crystal & case & functional & change in defect formation energy at -1.5% volumetric strain under hydrostatic deformation, charge state +1, Fermi level at the VBM [meV] & change in defect formation energy at +1.5% volumetric strain under hydrostatic deformation, charge state +1, Fermi level at the VBM [meV] & ΔE$_f$ at -2% biaxial strain in the (001) plane, lowest-energy defect orientation, q = +1, E$_F$ = E$_{VBM}$ [meV] & ΔE$_f$ at +2% biaxial strain in the (001) plane, lowest-energy defect orientation, q = +1, E$_F$ = E$_{VBM}$ [meV] & change in defect formation energy at -1% strain under uniaxial stress along [110] for charge state +1, most favorable orientation, Fermi level at the VBM [meV] & change in defect formation energy at +1% strain under uniaxial stress along [110] for charge state +1, most favorable orientation, Fermi level at the VBM [meV] \\
\hline
gallium arsenide & antisite As on the Ga sublattice neighboring a Zn substitutional on Ga, in its lowest form at each charge & HSE & 24 & -25 & 110 & 91 & 67 & 24 \\